Simulation summary

| formula | case | method | remark | result |
|---|---|---|---|---|
| methylated amorphous SiO2 as a model for SiOCH, with 2.8 Si–CH3 nm⁻² and 1.4 OH nm⁻² | reaction pyrrole → NC4H4* + H* (by N-H scission, opening one of the surface's Si-O bonds), lateral cell area: 1.45 nm² | r2SCAN+rVV10 | not checked against measurements; one patch of a glass that a learned potential made; the slab may have a lower form | reaction energy from the separated reactants to the adsorbed products 1.09 eV |
| H/Si(001)-(2×1) (fully covered apart from the reacting sites) | band of the umbrella of SiH3 bonded to Ge (2 modes per cell) at the reacting site after the step Si2H6(g) → SiH3* + SiH3* (at the two atoms of one dimer (bare Ge and bare Ge)), lateral cell size 2.4 nm² | rev-vdW-DF2 | the product may have lower forms | intensity-weighted average harmonic wavenumber 823 1/cm |
| gas-phase dissociative electron attachment e⁻ + Mo(CO)(CNMe) → Mo(CO)⁻ + CNMe | CNMe: methyl isocyanide | ωB97M-V//ωB97X-D3(BJ) | not checked against measurements; a ground state's spin is unsure; spin-contaminated | thermochemical onset at 0 K 0.69 eV |
| monoclinic hafnia | Ni substitutional on Hf (Ni_Hf), charge 0, spin 1, about C1 symmetry, nucleus: O with 1 Ni at 1.86 Å and 2 Hf at 2.05 to 2.12 Å, 1.86 Å from the atom with the most spin | PBEsol on HSE06 geometries | the ground state is unsure; not a gapped ground state in this method | isotropic hyperfine parameter a for ¹⁷O -5.43 MHz; ¹⁷O axial hyperfine parameter b with A∥ = a + 2b -1.13 MHz; CQ(¹⁷O) -6.15 MHz; Voronoi atomic spin population ρ 0.010 electrons |